Calculations on Nd$_2$La$_2$H (space group P4/mmm, tetragonal) with r2SCAN+rVV10 yield a formation enthalpy of -0.20 eV/atom.
With r2SCAN meta-GGA, we obtain for the (001) Ga$_4$Sr surface (space group I4/mmm, tetragonal) (Sr-terminated, with Ga beneath and, on the other side, Ga-terminated, with 2 Ga beneath) a γ$_{avg}$ of 0.97 J/m2 and an average tensile surface stress (τ$_{11}$ + τ$_{22}$)/2 of -0.1 N/m.